First-principles data

When Ti6N (space group #162) is calculated with PET-OMat-S (machine-learned potential), the bulk modulus B is 124 GPa.
We ran r²SCAN on a neutral Y vacancy (site 1 of 2) in LaY3Te4 (space group Cmmm) (48-atom cell) and found that its DOS near EF (about ±0.4 eV) is 0.587 states/eV per atom.
When neutral tantalum on the vanadium site (Ta_{V}) (site 2 of 2) in V3WTa2C6 (space group #12) (24-atom cell, chemical potentials of the pure elements) is calculated with PET-OMAD-S (machine-learned potential), the ΔEf is -0.23 eV.
When ordered Cd0.5Zn0.5O (space group #33) is calculated with vdW-DF-cx (remark: doubtful: it includes the strain energy of another functional's geometry), the formation energy from the elements is -1.34 eV atom⁻¹.